Compound & System & Functional & Remark & Hirshfeld moment of Ag [μB] & Net spin moment [μB] \\
\hline
single Ag adatom on free-standing pristine monolayer 1H-MoS₂ under 2% biaxial tensile strain & at its adsorption site & r²SCAN+rVV10 & the spin state depends on the k-mesh & 0.09 & 1 \\